Simulation summary

compound; symmetry; functional; remark; energy relative to the P-62c phase [meV/atom]
Mg2Ga; P-62m; mBEEF; doubtful: it includes the strain energy of another functional's geometry; -4.19